DFT results

RPBE//rev-vdW-DF2 run on Langmuir–Hinshelwood step Si2H6* + F* → SiH3SiH2* + HF* on the (110) surface of Mo precovered with 7.1 F per nm², 1.12 nm² cell (remark: the layer rearranges into a higher form than its reference, and a lower one may exist; an adsorbed state may be short-lived; an adsorbate has partly split) finished: reverse activation barrier from the separately adsorbed products = 1.68 eV